First-principles data

Si-Ce co-doped m-Hf0.5Zr0.5O2 (P21/c), 6.25 cat% Si and 6.25 cat% Ce, zero external stress, random alloy modelled by one Hf14Zr14Si2Ce2O64 SQS | PBEsol | mean static relative permittivity at constant strain: 19.7 | smallest eigenvalue of the static εr tensor at zero strain change: 17.2 | intermediate principal static dielectric constant at constant strain: 19.6 | ε_max^S (static, largest principal value): 22.2
perovskite (SrTiO3)_8 containing 6 Sr-site Ba and 6 Ti-site Hf, one SQS model, zero stress, Cm phase, pseudocubic setting a ≤ b ≤ c, monodomain state at 0 K, mechanically clamped | r2SCAN+rVV10 with PBEsol's Born charges and ε∞ (remark: this method missed its lab check; the cell is polar, so this may be a frozen ferroelectric's response; omits the quantum motion that keeps real SrTiO3 non-polar) | average static dielectric constant: 50.0 | static εr (E ∥ a): 57.7 | static εr along b: 57.7 | static dielectric tensor component εcc: 34.4
polar orthorhombic (Pca21) HfO2 with Y on 3.12% of the cation sites and P on 3.12% of the cation sites, stress-free, one quasi-random Hf30YPO64 cell | r2SCAN+rVV10 | mean static relative permittivity at constant strain: 21.3 | static dielectric constant along the long a axis at fixed strain: 18.7 | b-axis static k value at fixed strain: 22.6 | ε33^S (static, polar axis c): 22.7
polar Pca2₁ HfO2 with cation-site fractions of 6.25% Al and 3.12% Mo, zero external stress, random alloy modelled by one Hf29Al2MoO64 SQS | PBEsol | mean static relative permittivity at constant strain: 24.2 | static dielectric constant along the long a axis at fixed strain: 20.0 | b-axis static k value at fixed strain: 26.8 | ε33^S (static, polar axis c): 25.9
Pca2₁ Hf0.5Zr0.5O2 with 6.25% La on cation sites and 3.12% Cl on anion sites, zero external stress, random alloy modelled by one Hf15Zr15La2O62Cl2 SQS | HSE06 | mean static relative permittivity at constant strain: 24.1 | static dielectric constant along the long a axis at fixed strain: 21.3 | b-axis static k value at fixed strain: 25.0 | ε33^S (static, polar axis c): 26.2
Sr5Ti4O13:Hf (Ruddlesden-Popper structure, 1 Hf in place of Ti per 2 f.u.), stress-free, space group C2, the ideal Ruddlesden-Popper cell's axes a ≤ b, single domain at 0 K and fixed strain | LDA (remark: the same calculation in r2SCAN+rVV10 missed its lab check; a very soft mode makes the permittivity uncertain along one axis; functionals disagree on whether it's polar) | average static dielectric constant: 166 | static εr (E ∥ a): 222 | static εr along b: 229 | static dielectric tensor component εcc: 47.1
ZrO2 in the tetragonal P42/nmc structure with V replacing 6.25% of the cations and N replacing 3.12% of the anions, zero external stress, random alloy modelled by one Zr30V2O62N2 SQS | PBEsol (remark: the same calculation in r2SCAN+rVV10 missed its lab check) | mean static relative permittivity at constant strain: 49.6 | smallest eigenvalue of the static εr tensor at zero strain change: 21.6 | intermediate principal static dielectric constant at constant strain: 57.9 | ε_max^S (static, largest principal value): 69.4
HfO2, tetragonal, S.G. P42/nmc, 6.25% of cation sites occupied by Sn, εxx = εyy = 0% referred to the polar phase's (001) plane, this phase's own lowest-energy orientation, one SQS realization, Hf30Sn2O64 | LDA (remark: the same calculation in r2SCAN+rVV10 missed its lab check; the tetragonal cell is distorted, and is tetragonal only on average) | mean static relative permittivity at constant strain: 46.4 | static permittivity normal to the film at fixed strain, with its fourfold axis in the film's plane: 77.3 | smallest eigenvalue of the static εr tensor at zero strain change: 17.9 | intermediate principal static dielectric constant at constant strain: 43.8 | ε_max^S (static, largest principal value): 77.4
monoclinic (P21/c) HfO2 with Tm on 6.25% of the cation sites and compensating vacancies on 1.56% of the O sites, stress-free, one quasi-random Hf30Tm2O63 cell | HSE06 | mean static relative permittivity at constant strain: 16.8 | smallest eigenvalue of the static εr tensor at zero strain change: 14.3 | intermediate principal static dielectric constant at constant strain: 17.3 | ε_max^S (static, largest principal value): 18.7
tetragonal (P42/nmc) HfO2 with Al on 3.12% of the cation sites and H on 1.56% of the anion sites, stress-free, one quasi-random Hf31AlO63H cell | HSE06 (remark: the same calculation in r2SCAN+rVV10 missed its lab check; the tetragonal cell is distorted, and is tetragonal only on average) | mean static relative permittivity at constant strain: 26.8 | smallest eigenvalue of the static εr tensor at zero strain change: 17.4 | intermediate principal static dielectric constant at constant strain: 29.6 | ε_max^S (static, largest principal value): 33.4
La-P co-doped m-HfO2 (P21/c), 6.25 cat% La and 6.25 cat% P, zero external stress, random alloy modelled by one Hf28La2P2O64 SQS | HSE06 | mean static relative permittivity at constant strain: 17.6 | smallest eigenvalue of the static εr tensor at zero strain change: 15.3 | intermediate principal static dielectric constant at constant strain: 17.6 | ε_max^S (static, largest principal value): 20.0
monoclinic (P21/c) ZrO2 with La on 6.25% of the cation sites, Sc on 6.25% of the cation sites and compensating vacancies on 3.12% of the O sites, stress-free, one quasi-random Zr28La2Sc2O62 cell | PBEsol | mean static relative permittivity at constant strain: 20.9 | smallest eigenvalue of the static εr tensor at zero strain change: 18.0 | intermediate principal static dielectric constant at constant strain: 21.5 | ε_max^S (static, largest principal value): 23.3
tetragonal HfO2:Al,V (P42/nmc, 9.38% Al and 9.38% V relative to all cations), zero external stress, random alloy modelled by one Hf26Al3V3O64 SQS | r2SCAN (remark: the same calculation in r2SCAN+rVV10 missed its lab check; the tetragonal cell is distorted, and is tetragonal only on average) | mean static relative permittivity at constant strain: 26.7 | smallest eigenvalue of the static εr tensor at zero strain change: 17.6 | intermediate principal static dielectric constant at constant strain: 25.5 | ε_max^S (static, largest principal value): 36.9
anatase-phase TiO2/ZrO2 superlattice with (001) interfaces, 2:1 layering, zero stress, C2/c, ideal-anatase axes labelled a ≤ b, monodomain at 0 K, strain held fixed | PBEsol (remark: the same calculation in r2SCAN+rVV10 missed its lab check) | average static dielectric constant: 40.5 | static dielectric constant along the stacking direction: 23.0 | static εr (E ∥ a): 49.2 | static εr along b: 49.2 | static dielectric tensor component εcc: 23.0
Pca21-phase ZrO2 with strontium on 3.12% of its cation sites, 1.56% of its O sites vacant to compensate and a further 3.12% vacant without compensation, zero external stress, random alloy modelled by one Zr31SrO61 SQS | LDA (remark: not checked against measurements) | mean static relative permittivity at constant strain: 26.2 | mean high-frequency relative permittivity: 5.96 | static dielectric constant along the long a axis at fixed strain: 21.8 | b-axis static k value at fixed strain: 26.6 | ε33^S (static, polar axis c): 30.2
polar orthorhombic (Pca21) ZrO2 with Sr on 6.25% of the cation sites and W on 6.25% of the cation sites, stress-free, one quasi-random Zr28Sr2W2O64 cell | HSE06 | mean static relative permittivity at constant strain: 29.7 | static dielectric constant along the long a axis at fixed strain: 22.4 | b-axis static k value at fixed strain: 31.2 | ε33^S (static, polar axis c): 35.5
Si-Ce co-doped m-Hf0.5Zr0.5O2 (P21/c), 3.12 cat% Si and 3.12 cat% Ce, zero external stress, random alloy modelled by one Hf15Zr15SiCeO64 SQS | LDA | mean static relative permittivity at constant strain: 18.5 | smallest eigenvalue of the static εr tensor at zero strain change: 15.6 | intermediate principal static dielectric constant at constant strain: 18.8 | ε_max^S (static, largest principal value): 20.9
monoclinic (P21/c) ZrO2 with Ba on 3.12% of the cation sites and W on 3.12% of the cation sites, stress-free, one quasi-random Zr30BaWO64 cell | LDA | mean static relative permittivity at constant strain: 20.8 | smallest eigenvalue of the static εr tensor at zero strain change: 17.0 | intermediate principal static dielectric constant at constant strain: 21.7 | ε_max^S (static, largest principal value): 23.7
HfO2 in the tetragonal P42/nmc structure with Y replacing 3.12% of the cations and H replacing 1.56% of the anions, zero external stress, random alloy modelled by one Hf31YO63H SQS | HSE06 (remark: the same calculation in r2SCAN+rVV10 missed its lab check; the tetragonal cell is distorted, and is tetragonal only on average; functionals disagree widely) | mean static relative permittivity at constant strain: 35.4 | smallest eigenvalue of the static εr tensor at zero strain change: 18.0 | intermediate principal static dielectric constant at constant strain: 35.1 | ε_max^S (static, largest principal value): 53.2
polar orthorhombic (Pca21) Hf0.5Zr0.5O2 with Ho on 12.5% of the cation sites and compensating vacancies on 3.12% of the O sites, zero external stress, random alloy modelled by one Hf14Zr14Ho4O62 SQS | r2SCAN+rVV10 | mean static relative permittivity at constant strain: 24.1 | static dielectric constant along the long a axis at fixed strain: 20.4 | b-axis static k value at fixed strain: 24.0 | ε33^S (static, polar axis c): 27.9
ZrO2:Ho (6.25 cat%) in the monoclinic P21/c phase with compensating V_O on 1.56% of sites, zero external stress, random alloy modelled by one Zr30Ho2O63 SQS | r2SCAN | mean static relative permittivity at constant strain: 19.7 | smallest eigenvalue of the static εr tensor at zero strain change: 16.7 | intermediate principal static dielectric constant at constant strain: 20.3 | ε_max^S (static, largest principal value): 22.0
rutile-phase TiO2 containing 2 Sc in place of Ti and 1 vacant O site per 24 formula units, lowest-energy configuration found, relaxed to zero stress, space group P1, ideal rutile axes with a ≤ b, single domain at 0 K and constant strain | PBEsol (remark: the same calculation in r2SCAN+rVV10 missed its lab check; a very soft mode makes the permittivity uncertain along one axis; the cell is polar, so this may be a frozen ferroelectric's response; undoped rutile TiO2 comes out much too soft) | average static dielectric constant: 409 | static εr (E ∥ a): 209 | static εr along b: 195 | static dielectric tensor component εcc: 820
tetragonal HfO2:Sc,P (P42/nmc, 6.25% Sc and 6.25% P relative to all cations), zero external stress, random alloy modelled by one Hf28Sc2P2O64 SQS | HSE06 (remark: the same calculation in r2SCAN+rVV10 missed its lab check; the tetragonal cell is distorted, and is tetragonal only on average; the cell is held, and may deform if free; linear only in small fields) | mean static relative permittivity at constant strain: 34.4 | smallest eigenvalue of the static εr tensor at zero strain change: 24.8 | intermediate principal static dielectric constant at constant strain: 30.6 | ε_max^S (static, largest principal value): 47.8
8-formula-unit perovskite BaZrO3 cell containing 2 Y in place of Zr and 1 vacant O site, energetically lowest arrangement found, zero-stress geometry, Pmm2, pseudocubic a ≤ b ≤ c, monodomain at 0 K, strain-clamped | LDA (remark: the same calculation in r2SCAN+rVV10 missed its lab check; the cell is polar, so this may be a frozen ferroelectric's response) | average static dielectric constant: 38.7 | static εr (E ∥ a): 43.5 | static εr along b: 37.7 | static dielectric tensor component εcc: 35.0